We ran HSE06+D3 on rhombohedral BiOF in #166 (+1.5% [1-100]/[0001] shear strain) (remark: doubtful) and found that its mean electron mass is 0.53 electron masses. We ran r²SCAN on Ag3InP2O8 in C2/m (+3% biaxial strain in the (001) plane, other dimensions held) and found that its mean electron mass is 0.45 electron masses.